Calculated properties

clean Mo(110), reaction Mo-[C3H7Si]* + MoO2Cl2 → Mo-MoOCl2(O[C3H7Si])* at a full inhibitor layer of trichloro(propyl)silane (bound by Si(nPr)Cl3 → SiC3H7* + 3 Cl*; 2.0 per nm²), 1.54 nm² cell by r2SCAN+rVV10 (remark: not checked against measurements) => final-state energy with products adsorbed, relative to reactants at infinite separation -1.61 eV
reaction Ru(chd)* + O* → Ru* + cyclo[CH(O)CH2CH2CHCHCH]* on Ru(10-15), chd: 1,3-cyclohexadiene by optB88-vdW//rev-vdW-DF2 (remark: this method puts whole depositions too far uphill) => energy of reaction with all species adsorbed separately 1.24 eV